DFT results

DFT-HSE06 predicts that CaMgAu2 in P4/mmm has an elastic constant C13 of 49.21 GPa, an elastic constant C33 of 107.4 GPa, an elastic constant C44 of 29.47 GPa, a Poisson's ratio (Hill average) of 0.324, a longitudinal speed of sound in a polycrystal of 3.267 km/s and a transverse speed of sound in a polycrystal of 1.668 km/s.
PET-OMAD-S (machine-learned potential) gives tetragonal La3Sn in I4/mmm (remark: without LO-TO splitting) a top optical phonon of 109 cm-1.